tetragonal ScZrP2 (space group P4/mmm), (110) face, 5.2 Å thick / LDA+SOC / DOS within ~0.2 eV of E_F: 0.381 states/eV per atom
trigonal ordered PtSe1.8Te0.2 (space group P3m1), neutral V_Se (site 7 of 9), supercell of 45 atoms / HSE06+D3(BJ) / DOS within ~0.4 eV of E_F: 0.190 states/eV per atom
monoclinic HfTeSe4 (space group C2/m), nanosheet, 2L / HSE03+SOC / E_vac − E_CBM: 4.65 eV
orthorhombic MgScPt4Si2 (space group Amm2) / HSE12s / DOS within ~0.4 eV of E_F: 0.248 states/eV per atom
trigonal GaAl5As2Sb4 (space group P3m1), neutral V_As (site 2 of 2), 48-site supercell, all Δμ = 0 relative to the elemental phases / optB88-vdW (remark: doubtful: it includes the strain energy of another functional's geometry) / formation energy: 3.62 eV
tetragonal LaIr2B2C (space group I4/mmm) / r²SCAN-L (remark: doubtful: it includes the strain energy of another functional's geometry) / ΔH_f: -0.64 eV/atom
tetragonal Ti4Fe (space group I4/m), (100) face, 14.1 Å thick / HSE06 / workfunction: 3.82 eV
monoclinic PdAu2Sn2 (space group C2/c), (001) face, 6.6 Å thick / HSE06 / theoretical band gap E_g: 0.00 eV
rhombohedral Ag6Al (space group R-3), (0001) face, 11.6 Å thick / MVS / DOS within ~0.2 eV of E_F: 0.339 states/eV per atom
Hf2Zr2SeS3Te4 (space group Cm) / r²SCAN+D3(BJ) / DOS within ~0.4 eV of E_F: 0.277 states/eV per atom / mixing enthalpy with respect to P-3m1 HfZrSe2Te2 and P-3m1 HfZrS2Te2: -0.053 meV atom⁻¹
tetragonal Co5NiS8 (space group I-4m2) / r2SCAN / DOS within ~0.4 eV of E_F: 0.590 states/eV per atom
hexagonal LiBaBi (space group P63/mmc), S_Bi, 1 in every 8 substituted / PBEsol / substitution energy: -0.79 eV